Calculated properties

compound & symmetry & system & theory & remark & result \\
\hline
two-atom system of uncharged Mg and Te in free space & - & lowest electronic state found, classical scattering by the repulsive part of the potential, by centre-of-mass energy & scalar-relativistic PBE0 & not checked against measurements & momentum-transfer cross section (at 100 eV) 3.83 Å²; momentum-transfer cross section (at 300 eV) 2.29 Å²; momentum-transfer cross section (at 1000 eV) 1.16 Å² \\
gas-phase reaction AuCl(thf) → AuCl + THF & - & thf: tetrahydrofuran & a collision-limit estimate on ωB97M-V//PBE0-D3(BJ) & not checked against measurements & log10 of an upper bound on the high-pressure rate constant in s⁻¹ (200 °C) 3.2; log10 of an upper bound on the high-pressure rate constant in s⁻¹ (300 °C) 5.8; log10 of an upper bound on the high-pressure rate constant in s⁻¹ (400 °C) 7.5 \\
originally adsorbate-free amorphous InGaZnO₄ following an uptake of 3.4 HBr per nm² & - & removal of one surface atom as H2O(g), 1.16 nm² cell & rev-vdW-DF2//r²SCAN+rVV10 & not checked against measurements; a rebuilt layer, which a real surface needn't reach; an upper bound; one patch of a glass that a learned potential made & removal energy (at the easiest site found, with any ligands taken from the surface) 1.66 eV \\
one Ga atom adsorbed on free-standing monolayer graphene with a pentagon-heptagon grain boundary of tilt angle 21.8° & - & - & rev-vdW-DF2 on r²SCAN+rVV10 geometries & the same calculation in r2SCAN+rVV10 missed its lab check & binding energy (at its deepest site, against the free atom, positive if bound) 1.64 eV; energy relative to the free atom (at the transition state for passing through) 5.64 eV; energy relative to an adatom on the pristine sheet (at its deepest site) -0.63 eV; energy relative to an adatom on the pristine sheet (at the transition state for passing through) 6.65 eV \\
amorphous SiO₂ with 4.1 × 10¹⁴ F atoms/cm² & - & etch step (*O)SiF3 + HF(g) + NH3(g) → *OH + NH3(g) + SiF4(g) (HF breaking the last Si-O back bond, with NH3 as the proton's relay; once the site has reacted with 1 HF), at the Si that starts bonded to F at 1.56, F at 1.57, F at 1.57 and O at 1.61 Å, whose 1.61 Å bond breaks, 1.45 nm² cell & HSE06-D3(BJ)//r²SCAN+rVV10 with a ωB97M-V cluster correction & r2SCAN+rVV10 missed its lab check on barriers; a barrierless path may exist; a higher saddle may lie on the way; one patch of a glass that a learned potential made; one site of one small amorphous model; the saddle covers only a later part of the step; the saddle covers only part of the step; the surface is metastable, as it has a lower form & reverse barrier (from the adsorbed products) 0.16 eV \\
clean GaAs(001) with the β2(2×4) reconstruction & - & reaction AsH3(g) → AsH2* + H* (dissociative adsorption) at the two atoms of one dimer (bare As and bare As), the dimer is a top one, 2.55 nm² cell & transition-state theory on HSE06-D3(BJ)//r²SCAN+rVV10 & r2SCAN+rVV10 missed its lab check on barriers; a higher saddle may lie on the way; the adsorbed state is at another site & log10 of the rate constant of crossing the barrier in s⁻¹ (from the adsorbed state, 400 °C) -4.7; log10 of the rate constant of crossing the barrier in s⁻¹ (from the adsorbed state, 550 °C) -1.4; log10 of the rate constant of crossing the barrier in s⁻¹ (from the adsorbed state, 700 °C) 0.9 \\
beta-silicon nitride & - & Re(Si) defect, net spin 0 μB at charge -3 and 1 μB at charge -4 & r2SCAN meta-GGA & one charge is never the lowest (negative U); an unsure charge correction; such energies were too low in their lab check & vertical photoionization energy (electron release from charge -4) 1.39 eV; vertical emission energy if radiative (hole capture at charge -4) 3.60 eV \\
vacuum-separated Hf₀.₅Zr₀.₅O₂ (001) slab containing 6 cation planes and constructed from the non-centrosymmetric orthorhombic structure (space group Pca2_1) & - & polar axis c, Hf and Zr in alternate planes, 1×2 cell, with 2 × (OH⁻ added on the positive face and H⁺ added on the negative face), doped with 2 Gd for Hf and 1 O vacancy per 53 Å² cell, dopants in the outermost cation layer at the polarization's negative face & r²SCAN+rVV10 & not checked against measurements & mean effective coordination number of Gd 5.3; mean bond length of Gd 2.267 Å; mean Bader charge of Gd 2.12 e; shortest distance from Gd to Gd 3.48 Å; shortest distance from Gd to O vacancy 2.24 Å; mean change in the bond vectors far from the dopants 0.01 Å \\
monoclinic ZrO2 & P21/c & interstitial F next to interstitial H, charge -1, spin 1/2, about C1 symmetry, nucleus: Zr with 7 O at 2.06 to 2.23 Å, 3.42 Å from the atom with the most spin & HSE06 hybrid DFT & hardly checked against measurements for such a metal; this charge is never the stable one; the orbital term is left out, and may be large; the isotropic part lacks core polarization & axial ⁹¹Zr hyperfine coupling b (A∥ = a + 2b) 0.93 MHz \\
the reaction RhCl(CO)2* → RhCl(CO)* + CO* on Si-terminated MnP-type RhSi(011) (axes b < a < c) & - & - & rev-vdW-DF2 & it probably has a faster way to split; DFT didn't follow the whole path & Rh-C distance in the transition state (breaking bond) 2.22 Å; magnitude of the transition state's imaginary frequency (rigid slab) 72 cm-1; net Bader charge on the adsorbate in the transition state -1.15 e; zero-point correction to the forward barrier -0.02 eV \\
two-atom system of uncharged Si and Cr in free space & - & lowest electronic state found, head-on collision, by centre-of-mass energy & scalar-relativistic CCSD(T) & not checked against measurements & distance of closest approach (at 3000 eV) 0.2915 Å \\
hafnia & - & PKA on the O sublattice, monoclinic baddeleyite structure, axes a < b < c, β = 99°, bonded to 4 Hf, 192-atom cell at 0 K, kicked along [0.99 -1 -0.94], 71° from pointing at a bonded neighbour, on a line that passes 0.1 Å from the O atom 3.6 Å ahead, one trajectory after a recoil of 14.3 eV & r²SCAN molecular dynamics & may be off, as a trajectory didn't conserve energy well & potential energy over the perfect crystal's (at 2.58 fs) 0.56 eV; potential energy over the perfect crystal's (at 4.34 fs) 1.31 eV; potential energy over the perfect crystal's (at 6.15 fs) 2.21 eV; potential energy over the perfect crystal's (at 9.01 fs) 3.79 eV; potential energy over the perfect crystal's (at 13.26 fs) 6.22 eV; potential energy over the perfect crystal's (at 18.42 fs) 8.59 eV \\
Hf₂Si₂O₅N₂ in non-crystalline form & - & reaction Hf-O + HF → Hf-F + H-O of one molecule with one Hf-O bond, at one 2.04 Å bond picked for a low transition state, with the attacked Hf bonded to 2 N and 3 O, and the leaving O to 3 Hf at angles of 100° and 143° to the bond, before the molecule comes & r²SCAN+rVV10 & a learned potential made the glass & Bader charge of the attacked Hf 2.50 e; Bader charge of the leaving O -1.29 e \\
Mo(110) with Zn in a quarter of its top layer & - & - & RPBE & the added element's arrangement is assumed & work function 4.3 eV \\
SiH₃⁻ + Cl dissociation channel of electron attachment to an isolated SiH₃Cl molecule & - & - & r²SCAN-D4//ωB97X-D3(BJ) & not checked against measurements & thermochemical threshold energy at 0 K 3.25 eV \\
rs-MgO (16-f.u. supercell, 1 Mg replaced with Be) & - & (001) film at +2% biaxial strain, space group Cm, pseudocubic axes a ≤ b, single domain at 0 K and fixed strain & DFT (PBEsol) & not checked against measurements; r2SCAN+rVV10 missed a lab check of how strain shifts anatase's soft mode; r2SCAN+rVV10 misses the rise in permittivity seen in real (Be,Mg)O films & polarization induced by 1 MV/cm (normal to the film, in the softer sense) 0.72 μC/cm²; energy density stored at 1 MV/cm (normal to the film, in the softer sense) 0.36 J/cm³ \\
BO(a) → B(a) + O(a) dissociation step on the Si-terminated (112) facet of tetragonal MoSi₂ & - & - & harmonic transition-state theory on r²SCAN+rVV10//rev-vdW-DF2 & the same calculation in rev-vdW-DF2 missed its lab check on barriers; the surface itself rearranges; an adsorbed atom has sunk below the surface; a lower path, on which other bonds change too, may exist & log10 of the backward rate constant in s⁻¹ (300 °C, per site at unit coverages) -0.4 \\
NH₃-mediated Ga–O bond hydrolysis in Ga(OH)₂(H₂O)–OGa(OH)₂(H₂O) (Ga₂O₃ cluster model) in water & - & 3 further explicit waters, etchant at 1 mol/L, hydrolysis & LC-ωPBE-D3(BJ)/SMD//B3LYP-D4 & this method missed its lab check; the change with temperature is unreliable; the metal has fewer neighbors than in many solids, so may react far more easily than its film; the metal may hold too few waters; ωB97M-V's barriers on metals are below measured ones; forms with a further bridge, which can be much lower, were left out & log10 of the Eyring rate per bond in s⁻¹ (80 °C, 1 mol/L of etchant) 7.7 \\
Ru & P63/mmc & free-standing 0.64 nm thick (0001) film, 3 atomic layers, with 7.9 F atoms/nm² adsorbed in an ordered layer on the top face & r2SCAN meta-GGA & - & density of states at the Fermi level (per atom of the conductor) 0.733 states/(eV atom) \\
SiH4 adsorbed on GaN(0001), with H on three in four of the top Ga atoms & - & coverage 0.95 per nm², intact & r²SCAN+rVV10 & not checked against measurements; the slab has an unscreened polarization field & adsorption energy (negative if bound) -0.62 eV \\
two-atom system of uncharged Sc and Zr in free space & - & lowest electronic state found, spin-unrestricted & scalar-relativistic r²SCAN & - & expectation value of S² (1.2 Å apart) 3.76; expectation value of S² (1.3 Å apart) 3.76; expectation value of S² (1.4 Å apart) 3.77; expectation value of S² (1.5 Å apart) 0.76; expectation value of S² (1.6 Å apart) 0.76; expectation value of S² (1.8 Å apart) 0.77 \\
SH⁻ formation via Hf atom loss upon electron attachment to gas-phase Hf(SH) & - & - & CCSD(T)//ωB97X-D3(BJ) & not checked against measurements; an atom's spin-orbit lowering may be too small; the neutral has a lower form & thermochemical threshold energy at 0 K 1.56 eV \\
amorphous Ga-Zn oxide (Ga:Zn = 1:5) & - & Ga atom (neighbours O at 1.84, 1.85 and 1.85 Å; nearest metal Zn at 3.13 Å; 1.65 Å from the defect) with the most spin in its sphere at an O vacancy (charge +1; the missing O was bonded to 2 Ga and 1 Zn; nearest metals Ga at 1.6 Å, Ga at 1.9 Å, Zn at 2.2 Å, Zn at 3.0 Å and Zn at 3.4 Å) & HSE06 on r²SCAN geometries & not checked against measurements; a learned potential made the glass; the structure isn't a minimum in HSE06; this method's Ga and In couplings were 30 to 70% too small in two measured radicals; the isotropic part lacks core polarization; this form is never the stable one in HSE06 & isotropic ⁶⁹Ga hyperfine coupling 1094 MHz; principal ⁶⁹Ga hyperfine value (smallest in size) 1029 MHz; principal ⁶⁹Ga hyperfine value (middle in size) 1033 MHz; principal ⁶⁹Ga hyperfine value (largest in size) 1219 MHz \\
SiCl + F⁺ + 2e⁻ channel in the electron ionization of gas-phase SiFCl & - & - & r²SCAN-D4//ωB97X-D3(BJ) & not checked against measurements & thermochemical threshold energy at 0 K 23.77 eV \\